First-principles data

r²SCAN+rVV10 run on Ag₃Rb₂CsSb₂ in #166 finished: theoretical density = 5.38 g cm⁻³, energy of cohesion = 2.61 eV per atom
r²SCAN+U run on CrLi₃F₆ in #146 finished: theoretical density = 3.20 g cm⁻³, E_compound − E_competing phases = -11 meV/atom
r2SCAN run on La₃BBi in #221 finished: theoretical density = 6.94 g cm⁻³, E_compound − E_competing phases = 184 meV/atom, energy of cohesion = 4.58 eV per atom, DOS at the Fermi level = 0.72 per eV per atom
r²SCAN+rVV10 run on SnY₂LaPo₂ in #164 finished: theoretical density = 7.22 g cm⁻³, E_compound − E_competing phases = 14 meV/atom, energy of cohesion = 4.79 eV per atom, DOS at the Fermi level = 0.36 per eV per atom
r²SCAN+rVV10 run on Sc₂CCl in #194 finished: theoretical density = 3.66 g cm⁻³, energy of cohesion = 5.81 eV per atom, DOS at the Fermi level = 0.469 per eV per atom
r2SCAN run on YCsO₂ in #194 finished: theoretical density = 5.69 g cm⁻³
r2SCAN run on Be₃CuTi₂ in #166 finished: theoretical density = 4.44 g cm⁻³, E_compound − E_competing phases = -2 meV/atom, energy of cohesion = 4.34 eV per atom, DOS at the Fermi level = 0.39 per eV per atom
r2SCAN run on HgKCl in #63 finished: theoretical density = 4.85 g cm⁻³, E_compound − E_competing phases = 56 meV/atom, energy of cohesion = 2.31 eV per atom, DOS at the Fermi level = 0.07 per eV per atom
r²SCAN+rVV10 run on TiZr₂N₄ in #166 finished: theoretical density = 5.88 g cm⁻³, E_compound − E_competing phases = 229 meV/atom, energy of cohesion = 6.77 eV per atom
r2SCAN run on PbGeS₂ in #166 finished: theoretical density = 6.19 g cm⁻³, E_compound − E_competing phases = 147 meV/atom, energy of cohesion = 3.52 eV per atom
r²SCAN+rVV10 run on MgRbSb in #129 finished: theoretical density = 3.83 g cm⁻³, E_compound − E_competing phases = -116 meV/atom, energy of cohesion = 2.55 eV per atom
r2SCAN run on antiperovskite PbCa₃N finished: theoretical density = 4.81 g cm⁻³, energy of cohesion = 3.70 eV per atom, DOS at the Fermi level = 0.55 per eV per atom
r2SCAN run on NiSrN in #131 finished: theoretical density = 5.36 g cm⁻³, energy of cohesion = 4.38 eV per atom
PBEsol run on BePdLi in #129 finished: theoretical density = 5.32 g cm⁻³, DOS at the Fermi level = 0.25 per eV per atom
r2SCAN run on Rh₂TcMo in #187 finished: theoretical density = 11.69 g cm⁻³, energy of cohesion = 5.80 eV per atom, DOS at the Fermi level = 0.878 per eV per atom
r2SCAN run on NaTiO₅P in #15 finished: theoretical density = 3.36 g cm⁻³, energy of cohesion = 5.72 eV per atom
r2SCAN run on ZnPdTh₄ in #97 finished: theoretical density = 11.44 g cm⁻³, E_compound − E_competing phases = 6 meV/atom, energy of cohesion = 5.22 eV per atom, DOS at the Fermi level = 1.15 per eV per atom
r²SCAN+D4 run on bismuth oxyselenide in #139 finished: theoretical density = 9.55 g cm⁻³, E_compound − E_competing phases = -61 meV/atom
r2SCAN run on CaLaO₄B in #155 finished: theoretical density = 4.49 g cm⁻³, energy of cohesion = 6.67 eV per atom
r²SCAN+rVV10 run on SmKSe₂ in #166 finished: theoretical density = 4.85 g cm⁻³, E_compound − E_competing phases = -174 meV/atom
r²SCAN+rVV10 run on TlF in P42/m finished: theoretical density = 8.92 g cm⁻³, E_compound − E_competing phases = 30 meV/atom, energy of cohesion = 3.48 eV per atom [lab value: TlF (Pbcm): density 8.23 g/cm³ (277 K), cohesive energy 582 kJ/mol (heats of formation)]
r2SCAN run on Be₂YGe₂ in #139 finished: theoretical density = 5.32 g cm⁻³, energy of cohesion = 4.23 eV per atom, DOS at the Fermi level = 0.308 per eV per atom
r²SCAN+rVV10 run on NaH₃S₂ in #12 finished: theoretical density = 1.17 g cm⁻³, E_compound − E_competing phases = 57 meV/atom, energy of cohesion = 2.82 eV per atom
r2SCAN run on Sn₂RhNa in #63 finished: theoretical density = 7.01 g cm⁻³, DOS at the Fermi level = 0.379 per eV per atom
PBEsol run on PbAu₃Si in #38 finished: theoretical density = 13.27 g cm⁻³, DOS at the Fermi level = 0.353 per eV per atom
r²SCAN+rVV10 run on SbNS₂Cl₆ in #71 finished: theoretical density = 2.72 g cm⁻³, E_compound − E_competing phases = 72 meV/atom, energy of cohesion = 2.70 eV per atom
r2SCAN run on Bi2ZnZrO6 in R3 finished: theoretical density = 8.06 g cm⁻³, E_compound − E_competing phases = 74 meV/atom, energy of cohesion = 4.89 eV per atom
r²SCAN+rVV10 run on Pa2Sb3Te in P4mm finished: theoretical density = 9.45 g cm⁻³, E_compound − E_competing phases = -3 meV/atom, energy of cohesion = 4.85 eV per atom, DOS at the Fermi level = 0.46 per eV per atom
r²SCAN+rVV10 run on MgCsSb in #187 finished: theoretical density = 3.83 g cm⁻³, E_compound − E_competing phases = 138 meV/atom, energy of cohesion = 2.42 eV per atom
r²SCAN+D4 run on RhTe₃ in #58 finished: theoretical density = 7.81 g cm⁻³, E_compound − E_competing phases = 2 meV/atom, DOS at the Fermi level = 0.06 per eV per atom
r2SCAN run on Pd₄Ba₄P₃ in #146 finished: theoretical density = 5.96 g cm⁻³, E_compound − E_competing phases = 81 meV/atom, energy of cohesion = 4.10 eV per atom, DOS at the Fermi level = 0.59 per eV per atom
r2SCAN run on MgMoO4 in Cmcm finished: theoretical density = 3.90 g cm⁻³, E_compound − E_competing phases = 8 meV/atom, energy of cohesion = 5.60 eV per atom